Simulation summary

We ran r²SCAN on SrZn3Al (No. 107) and found that its imaginary dielectric function ε2 (interband only) at 3 eV is 9.0 and its imaginary dielectric function ε2 (interband only) at 5 eV is 4.0.